DFT results

DD-PBE0 on HSE06 geometries run on GaN (gallium mononitride), pair made of a missing nitrogen atom and beryllium on the gallium site (v_N–Be_Ga), charge +1, spin 1/2, about C3v symmetry, nucleus: Ga with 4 N at 1.94 to 1.95 Å, 3.22 Å from the atom with the most spin (remark: this charge is never the stable one; rough, as it's sensitive to the k-mesh; the isotropic part lacks core polarization) finished: A_iso(⁶⁹Ga) = 25.0 MHz, axial hyperfine coupling constant b of ⁶⁹Ga (with A∥ = a + 2b) = 0.89 MHz